- interstitial C near SiO₂ on the (0001)/(000-1) faces of 4H-SiC, model 3, 0.9 Å into the amorphous SiO2 from interface 1, the Si face, (0001), of 4H-SiC against SiO2, bonded to 1 C + 1 H at charge +2, bonded to 1 C + 1 H + 1 Si at charge -2: DFT-r2SCAN (remark: one site in one model; shallow levels aren't counted; the defect moves or rebonds away from this site) stable charge with the Fermi level at the VBM of 4H-SiC 1 e, stable charge with the Fermi level at the CBM of 4H-SiC 0.00 e